According to DFT (PBEsol), In substituting for Sn in SnGe3 [R3m] (25% In) has a density of states within about 0.4 eV of the Fermi level of 0.174 states/eV per atom.

At the DFT (PBEsol) level, substitutional Cd on the Al site in A15 V₃Al (1 in 8) shows a density of states within about 0.4 eV of the Fermi level of 1.425 states/eV per atom and a largest spin moment on one atom of 0.000 μB.

According to DFT (PBEsol), neutral antisite Ti on the Al sublattice (site 5 of 5) in orthorhombic TiCuAl₄ [#65] (24-atom cell) has a density of states within about 0.4 eV of the Fermi level of 0.514 states/eV per atom.

According to DFT (PBE), substitutional B on the N site (next to 2 Sc and 4 Zr) in cubic Zr₃ScN₄ [#221] (1 in 16) has a density of states within about 0.4 eV of the Fermi level of 0.279 states/eV per atom.